Simulation summary

compound & symmetry & theory & remark & intrinsic carrier concentration at 300 K [cm⁻³] & intrinsic carrier concentration at 600 K [cm⁻³] & intrinsic carrier concentration at 900 K [cm⁻³] \\
\hline
LaCuZnP₂ & P3m1 & HSE06 + spin-orbit coupling & - & 1.3e+15 & 4.7e+17 & 4.6e+18 \\
Ge₅Te₄Se & C2/m & r²SCAN + spin-orbit coupling & The undoped crystal's own electrons and holes change the coefficient by 10 μV/K or more up to 10¹⁸ per cm³ at 300 K, up to 10¹⁹ at 600 K and up to 10²⁰ at 900 K, and the second set's often at heavier doping and lower temperature too. Those values hang on the gap, and on giving electrons and holes the same relaxation time. r2SCAN usually makes a gap too narrow. HSE06 gives these bands a gap of 0.28 eV & 5.1e+17 & 6.1e+18 & 2.8e+19 \\